Computed values

| Formula | Space group | Case | Functional | Remark | Result |
|---|---|---|---|---|---|
| scandium gallium telluride Sc2GaTe | #63 | (010) slab | RPBE | on (010), O next to Sc, H to Te | barrier to splitting gaseous H2O in RPBE 1.58 eV; barrier to splitting adsorbed H2O in RPBE 1.75 eV; transition-state energy for splitting H2O in RPBE 1.58 eV; energy of H2O's fragments side by side in RPBE 1.41 eV |
| AgPd7O12 | P2/m | (001) surface | the study of a molecule's splitting in DFT (RPBE, on a path from the gas that only a learned potential relaxed) | on the first side of (001) | barrier to splitting gaseous H2O in RPBE 0.00 eV |
| Pb3Bi24ThTe12Se12S4 | #8 | (001) slab | RPBE | on the S side of (001), O next to Th, H to S | barrier to splitting gaseous H2O in RPBE 0.54 eV; barrier to splitting adsorbed H2O in RPBE 0.78 eV; transition-state energy for splitting H2O in RPBE 0.54 eV; energy of H2O's fragments side by side in RPBE 0.29 eV |
| tantalum platinum carbide Ta8Pt2C7 | #164 | (0001) slab | RPBE | on (0001), next to Pt | barrier to splitting gaseous H2O in RPBE 1.24 eV; barrier to splitting adsorbed H2O in RPBE 1.32 eV; transition-state energy for splitting H2O in RPBE 1.24 eV |
| nickel germanide Ni7Ge3 | #65 | (010) slab | RPBE | on (010), next to Ni | barrier to splitting gaseous H2O in RPBE 1.08 eV; barrier to splitting adsorbed H2O in RPBE 1.25 eV; transition-state energy for splitting H2O in RPBE 1.08 eV |
| Pd6AuAl intermetallic | #12 | (31-2) slab | RPBE | on (31−2), nearest to Al and Pd | barrier to splitting gaseous H2O in RPBE 0.44 eV; barrier to splitting adsorbed H2O in RPBE 0.58 eV; transition-state energy for splitting H2O in RPBE 0.44 eV; energy of H2O's fragments side by side in RPBE -0.27 eV |
| cobalt beryllium silicide CoBe4Si | #216 | (110) slab | RPBE | on (110), with the saddle 0.43 eV below the gas | barrier to splitting gaseous H2O in RPBE 0.00 eV |
| Ta5Nb2Ge4C4 | #10 | (001) slab | RPBE | on (001), next to Ge | barrier to splitting gaseous H2O in RPBE 0.74 eV; transition-state energy for splitting H2O in RPBE 0.74 eV; energy of H2O's fragments side by side in RPBE -0.10 eV |
| Pd13Tl3 intermetallic | #38 | (111) slab | RPBE | on the Pd7Tl side of (111), next to Pd | barrier to splitting gaseous H2O in RPBE 1.02 eV; transition-state energy for splitting H2O in RPBE 1.02 eV; energy of H2O's fragments side by side in RPBE 0.65 eV |
| Ni3Cu2 intermetallic | #12 | (100) slab | RPBE | on the NiCu side of (100), next to Ni | barrier to splitting gaseous H2O in RPBE 0.65 eV; barrier to splitting adsorbed H2O in RPBE 0.80 eV; transition-state energy for splitting H2O in RPBE 0.65 eV; energy of H2O's fragments side by side in RPBE -0.27 eV |
| B19 WIr | Pmma | (001) surface | RPBE | on (001), next to Ir and W | barrier to splitting gaseous H2O in RPBE 0.60 eV; barrier to splitting adsorbed H2O in RPBE 0.73 eV; transition-state energy for splitting H2O in RPBE 0.60 eV; energy of H2O's fragments side by side in RPBE -0.18 eV |